First-principles data

1. AlAsGa₅P₅ (Pm, monoclinic): PET-MAD-S 1.6+D3(BJ) (machine-learned potential) shear modulus (Hill average) 47.94 GPa, Young's modulus (Hill average) 119.6 GPa